{"compound": "rutile GeO2(100) surface", "system": "6.6 Å slab", "method": "PBE", "remark": "doubtful: it includes the strain energy of another functional's geometry", "surface energy [J/m²]": 0.86}
{"compound": "intermetallic AuCuIn8(010) surface", "space_group": "C222, orthorhombic", "system": "6.1 Å slab", "method": "AM05", "remark": "doubtful: it includes the strain energy of another functional's geometry", "surface energy [J/m²]": 0.48}
{"compound": "PdNiSi2 (palladium nickel silicide)", "space_group": "P21/m, monoclinic", "system": "(001)-oriented surface, 17.5 Å slab", "method": "PBE", "remark": "doubtful: it includes the strain energy of another functional's geometry", "surface energy [J/m²]": 1.67}
{"compound": "TiSi2-type Ge2Ti(010) surface", "system": "10.7 Å slab", "method": "SevenNet-0 (machine-learned potential)", "surface energy [J/m²]": 0.79}
{"compound": "CsI3 (cesium iodide)", "space_group": "Pnma, orthorhombic", "system": "(001)-oriented surface, 10.1 Å slab", "method": "PBEsol", "surface energy [J/m²]": 0.09}
{"compound": "ThCr2Si2-type Co2P2Sr(101) surface", "system": "10.6 Å slab", "method": "PET-OMat-S (machine-learned potential)", "surface energy [J/m²]": 1.05}
{"compound": "Al2AsInSb2(11-20) surface", "space_group": "P3m1, trigonal", "system": "6.6 Å slab", "method": "WC", "remark": "doubtful: it includes the strain energy of another functional's geometry", "surface energy [J/m²]": 0.56}
{"compound": "intermetallic CoCuAl2(110) surface", "space_group": "P4/mmm, tetragonal", "system": "8.1 Å slab", "method": "LDA", "remark": "doubtful: it includes the strain energy of another functional's geometry", "surface energy [J/m²]": 1.89}
{"compound": "PbCdSe2 (lead cadmium selenide)", "space_group": "Pmn21, orthorhombic", "system": "(100)-oriented surface, 4.0 Å slab", "method": "PET-OMat-S (machine-learned potential)", "surface energy [J/m²]": 0.16}
{"compound": "ordered Hg0.5Zn0.5Se(10-10) surface", "space_group": "P63mc, hexagonal", "system": "3.6 Å slab", "method": "r2SCAN+D3(BJ)", "remark": "doubtful: it includes the strain energy of another functional's geometry", "surface energy [J/m²]": 0.33}
{"compound": "rock-salt AlN(110) surface", "system": "22.9 Å slab", "method": "MEAM (force field)", "surface energy [J/m²]": 2.70}
{"compound": "ordered Hf0.5Zr0.5O2(010) surface", "space_group": "Pmmn, orthorhombic", "system": "3.6 Å slab", "method": "PBE", "surface energy [J/m²]": 0.81}
{"compound": "SrCdZnAs2", "space_group": "P3m1", "system": "(11-20) surface, 4.3 Å film", "method": "PET-OMAD-S (machine-learned potential)", "surface energy [J/m²]": 0.59}
{"compound": "MnFeB8", "space_group": "P2/m", "system": "(110) surface, 10.0 Å film", "method": "r2SCAN", "remark": "doubtful: it includes the strain energy of another functional's geometry", "surface energy [J/m²]": 1.94}
{"compound": "Cd2SnO4", "space_group": "Pbam", "system": "(010) surface, 10.0 Å film", "method": "PBEsol", "surface energy [J/m²]": 0.93}
{"compound": "MgZn2O3 (magnesium zinc oxide)", "space_group": "Cmc21, orthorhombic", "system": "(100)-oriented surface, 14.6 Å slab", "method": "SevenNet-0+D3(BJ) (machine-learned potential)", "surface energy [J/m²]": 1.24}
{"compound": "ordered NiGe0.5Si0.5(010) surface", "space_group": "Pmc21, orthorhombic", "system": "17.2 Å slab", "method": "LDA", "remark": "doubtful: it includes the strain energy of another functional's geometry", "surface energy [J/m²]": 2.35}
{"compound": "InGaZnO4", "space_group": "R3m", "system": "(11-20) surface, 5.0 Å film", "method": "PET-OMAD-S (machine-learned potential)", "surface energy [J/m²]": 1.23}
{"compound": "CaFH(110) surface", "space_group": "F-43m, cubic", "system": "9.7 Å slab", "method": "SevenNet-l3i5 (machine-learned potential)", "surface energy [J/m²]": 0.50}
{"compound": "Ti3CoPd2Ge3 (titanium cobalt palladium germanide)", "space_group": "Amm2, orthorhombic", "system": "(010)-oriented surface, 11.5 Å slab", "method": "r2SCAN", "surface energy [J/m²]": 2.05}
{"compound": "Pb2ZrTiO6 (lead zirconium titanium oxide)", "space_group": "Amm2, orthorhombic", "system": "(010)-oriented surface, 16.0 Å slab", "method": "BLYP", "remark": "doubtful: it includes the strain energy of another functional's geometry", "surface energy [J/m²]": 0.54}
{"compound": "LaRu2P2 (lanthanum ruthenium phosphide)", "space_group": "I4/mmm, tetragonal", "system": "(101)-oriented surface, 3.8 Å slab", "method": "PBE+rVV10L", "remark": "doubtful: it includes the strain energy of another functional's geometry", "surface energy [J/m²]": 1.80}
{"compound": "TiPtSi2 (titanium platinum silicide)", "space_group": "Pmn21, orthorhombic", "system": "(100)-oriented surface, 8.1 Å slab", "method": "PBEsol", "surface energy [J/m²]": 1.31}
{"compound": "ordered Mg0.5Cd0.5Te(11-20) surface", "space_group": "R3m, rhombohedral", "system": "9.3 Å slab", "method": "PBE", "surface energy [J/m²]": 0.25}